First-principles data

| crystal | symmetry | case | method | result |
|---|---|---|---|---|
| tetragonal YSi₂ | - | Re substituting for Si (Re_Si), site fraction 1/20 | hybrid DFT (HSE06) | ΔE_sub -0.21 eV |
| Nb2VGe6 | C222 | - | DFT (PBEsol) | ΔH_f -0.38 eV per atom |
| V₁₂Al₃Ge | Pmmm | Zn substituting for Al (Zn_Al) (site 2 of 2), site fraction 1/6 | r²SCAN+D3(BJ)-ATM | ΔE_sub 0.74 eV |
| Mg₂NbIn | P4/mmm | - | hybrid DFT (HSE06) | density of states within about 0.4 eV of the Fermi energy 0.283 states/eV per atom |
| La₃HfBi₅ | P6₃/mcm | Pb substituting for Bi (Pb_Bi) (7-fold site), with 10% lead | DFT (r2SCAN) | doped-site bond distance d_avg, averaged over the 7 nearest neighbours 3.314 Å; change in average atomic volume -0.426 % |
| CdAlInO₄ | Imma | - | DFT (PBEsol) | conduction-band effective mass 0.22 m_e |
| SrGe₂ | R3̄m | Sn substituting for Ge (Sn_Ge) (site 1 of 2), site fraction 1/16 | DFT (r2SCAN) | lattice parameter a 4.146 Å; length of lattice vector c 31.99 Å; doped-site bond distance d_avg, averaged over the 3 nearest neighbours 2.727 Å; change in average atomic volume 1.727 % |
| Al₅As₂P₂Sb | Imm2 | - | DFT (PBEsol) | hardness (Vickers, empirical estimate) 5.897 GPa; longitudinal wave velocity of the polycrystalline aggregate 6.076 km s⁻¹; S-wave velocity of the polycrystalline material 3.398 km s⁻¹; Debye temperature from elastic constants 396.0 K |
| Hf2SnS4Se2 | P3m1 | neutral Sn-on-Hf antisite (next to 3 S and 3 Se), 36-atom cell, from the pure elements | PET-MAD-S 1.6+D3(BJ) (machine-learned potential) | defect formation energy 3.89 eV |
| Rb₃CrH₆ | Fm3̄m | Cs substituting for Rb (Cs_Rb) (12-fold site), site fraction 1/12 | r²SCAN+rVV10 | total spin moment m_s of the cell 12 μ_B; highest spin magnetic moment among all atomic sites 2.329 μ_B |
| RaBiO₂I | C2/c | F substituting for O (F_O), site fraction 1/12 | CAM-B3LYP | computed occupied-unoccupied gap 4.253 eV; total spin moment m_s of the cell 1 μ_B; highest spin magnetic moment among all atomic sites 0.149 μ_B |
| Li₂ZnSiSeSTe₂ | P1 | - | hybrid DFT (HSE06) | computed VBM–CBM gap 2.39 eV |
| Ni₂HfGe₂ | I4/mmm | Cu substituting for Ni (Cu_Ni), with 10% copper | EV93 | density of states within about 0.4 eV of the Fermi energy 0.534 states/eV per atom |
| pyrite-type RhO₂ | - | (110) face, slab thickness = 5.1 Å | DFT (r2SCAN) | surface energy γ 1.95 J m⁻² |
| SrLa₃Ti₄O₁₂ | Pmm2 | - | r²SCAN+SOC | density of states within about 0.4 eV of the Fermi energy 0.383 states/eV per atom |
| Hf₂TiVN₄ | R3̄m | (112̄0) face, slab thickness = 7.7 Å | hybrid DFT (HSE06) | total magnetic moment per atom 0.15 μB per atom |